Q: What does r2SCAN+SOC give for magnesium tantalate (P42/mnm, No. 136) (under uniaxial strain of -3% in the [110] direction)?
A: The hole mass (harmonic mean over directions) is 1.830 m_e, the energy relative to the unstrained cell is 12.70 meV/atom and the uniaxial stress, positive in tension is -12.14 GPa.

Q: What does MS0 give for Li3AcBi2 (P-3m1, No. 164) (remark: doubtful: the gap is so narrow that the bands may be inverted)?
A: The hole mass (harmonic mean over directions) is 0.163 m_e.

Q: What does HSE06+D3 give for thiourea (CH4N2S) (Pnma, No. 62) (under uniaxial strain of +2.4% in the [001] direction) (remark: doubtful)?
A: The hole mass (harmonic mean over directions) is 1.452 m_e.

Task: estimate the SCAN+rVV10 result for Pb5CdSeTe5 (P3m1, No. 156) (biaxial ε∥ = -0.8%, (0001) plane).
Answer: hole mass (harmonic mean over directions) 0.216 m_e

Task: estimate the r2SCAN result for Sr2TiPbO6 (R3, No. 146) (at the lattice parameters of Sr2ZrPbO6).
Answer: hole mass (harmonic mean over directions) 2.097 m_e

Q: What does SG4 give for LiNbCoAl (F-43m, No. 216)?
A: The hole mass (harmonic mean over directions) is 0.371 m_e, the shear modulus (Hill average) is 101.2 GPa, the Young's modulus (Hill average) is 249.3 GPa, the elastic constant C11 is 263.3 GPa and the elastic constant C12 is 100.3 GPa.

Q: What does PBEsol give for Sr4Ti3O10 (I4/mmm) (at 6 GPa)?
A: The hole mass (harmonic mean over directions) is 1.377 m_e.

Q: What does LDA give for C34H22S4 (C2/m, No. 12) (at 1.5 GPa)?
A: The hole mass (harmonic mean over directions) is 0.953 m_e.

Q: What does PBEsol give for CsCdInP2 (C2/m, No. 12)?
A: The hole mass (harmonic mean over directions) is 0.746 m_e.

Task: estimate the TASK result for KSiO2H (Cmcm, No. 63) (remark: doubtful).
Answer: hole mass (harmonic mean over directions) 5.694 m_e

Q: What does PBEsol give for AuZrPO5 (C2/c, No. 15) (remark: doubtful)?
A: The hole mass (harmonic mean over directions) is 3.363 m_e.

Q: What does rVV10 give for C4H9NO4Se (Pc, No. 7) (biaxial ε∥ = -0.8%, (001) plane)?
A: The hole mass (harmonic mean over directions) is 2.173 m_e, the energy relative to the unstrained cell is 0.089 meV/atom and the mean in-plane stress, positive in tension is -0.166 GPa.